First-principles data

MACE-MPA-0+D3(BJ) (machine-learned potential) run on ordered Hg0.5Zn0.5S (Cm, No. 8), -1.5% strain applied along the [010] axis finished: volume per atom = 22.4 Å^3/atom
SevenNet-0 (machine-learned potential) run on NaAuRe2O8 (I-4) finished: volume per atom = 14.8 Å^3/atom
PBEsol run on ordered Hg0.5Zn0.5S0.75Te0.25 (P3m1, No. 156), +6.75% shear deformation between [1-100] and [0001] finished: theoretical bandgap energy = 0.00 eV
r2SCAN run on AlB2-type YB2 (P6/mmm) finished: density of states within about 0.2 eV of the Fermi energy = 0.283 states/eV per atom, average Fermi velocity = 6.582 10⁵ m/s
LDA run on NbW2Mo3 (C2/m), +1.6% biaxial strain in the (001) plane, other dimensions held finished: mean distance to the closest neighbouring atom = 2.724 angstrom, shortest Mo nearest-neighbour distance = 2.699 angstrom, distance from Mo to its farthest first-shell neighbor = 2.765 angstrom
PBE run on ScPb2TaO6 (scandium lead tantalum oxide) (Pmm2, No. 25) finished: electron effective mass m* = 0.32 m₀
SevenNet-0 (machine-learned potential) run on ordered W0.5Mo0.5N (P3m1, No. 156) finished: elastic constant C44 = 4.37 GPa
vdW-DF-cx run on ordered Sn0.5Ge0.5Se0.5Te0.5 (R3m, No. 160), +3% strain applied along the [0001] axis finished: volume per atom = 27.2 Å^3/atom
PBEsol run on ordered Sn0.5Si0.5O2 (C2, No. 5), +1% strain applied along the [001] axis finished: volume per atom = 18.3 Å^3/atom
PET-MAD-S 1.6+D3(BJ) (machine-learned potential) run on In2PAs (P3m1), P3m1 order with 33% unlike pairs finished: total energy with respect to the P3m1 configuration with 17% unlike-atom pairs = 0.064 meV atom⁻¹
r2SCAN run on SrAl2HfO6 (strontium aluminum hafnium oxide) (P4/mmm, No. 123) finished: harmonic mean of the directional hole effective masses = 0.874 m₀
r²SCAN+rVV10 run on FePtNi2 (Fm-3m) (remark: doubtful) finished: theoretical bandgap energy = 0.00 eV
PBEsol run on InSc3O6 (R3), +1% biaxial strain in the (0001) plane finished: theoretical bandgap energy = 3.60 eV
EAM (force field) run on AgCuAl2 (P-6m2), -1% biaxial strain in the (0001) plane (remark: doubtful: it relaxed to a cell whose proportions differ from the given one's by over 8%) finished: lowest zone-center optical phonon frequency (negative if imaginary) = 55.00 cm^-1
GFN1-xTB (tight binding) run on Ga4SbAs3 (P-43m), -3% uniaxial strain along [110] finished: volume per atom = 25.0 Å^3/atom
PBEsol run on ordered Ge1.5Si1.5N4 (C2, No. 5) finished: electron effective mass m* = 0.37 m₀